Simulation summary

When ScIn2Al2N5 in Cm is calculated with DFT (PBEsol), the Debye temperature from elastic wave velocities is 508.0 K.
When Ga3Al2PAs4 in Cm is calculated with PET-MAD-S 1.6 (machine-learned potential), the Debye temperature from elastic wave velocities is 360.5 K.
When HfTi3Ge2 in Fmm2 is calculated with r2SCAN meta-GGA, the Debye temperature from elastic wave velocities is 380.8 K.
We ran DFT (PBEsol) on Ti$_{5}$NbAl$_{6}$ in Immm, #71 and found that its Debye temperature from elastic wave velocities is 538.0 K.
When Sc$_{2}$ZrNiCu$_{2}$Ga$_{3}$ in Amm2, #38 is calculated with PET-OMat-S (machine-learned potential) (remark: doubtful: it relaxed to a cell whose proportions differ from the given one's by over 8%), the Debye temperature from elastic wave velocities is 353.0 K.
When ordered InAs$_{0.5}$Sb$_{0.5}$ in Pmc2$_{1}$, #26 is calculated with PET-OMat-S (machine-learned potential), the Debye temperature from elastic wave velocities is 210.3 K.
When TiNb$_{2}$Si$_{6}$ in C222, #21 is calculated with r2SCAN meta-GGA, the Debye temperature from elastic wave velocities is 712.5 K.
We ran DFT (PBEsol) on HfFePtAl in F$\bar{4}$3m, #216 and found that its Debye temperature from elastic wave velocities is 304.1 K.
We ran HSE06 hybrid DFT on Zr2Rh2SbAs in P-4m2 and found that its Debye temperature from elastic wave velocities is 361.4 K.
When NaAg2PS4 in I-42m is calculated with r2SCAN meta-GGA, the Debye temperature from elastic wave velocities is 204.3 K.
We ran DFT (PBEsol) on Au$_{3}$Sn$_{2}$Ge$_{2}$ in C2/m, #12 (remark: doubtful: it relaxed to a cell whose proportions differ from the given one's by over 8%) and found that its Debye temperature from elastic wave velocities is 133.2 K.
When Ag2CuAl4 in Imm2 is calculated with DFT (PBEsol), the Debye temperature from elastic wave velocities is 304.8 K.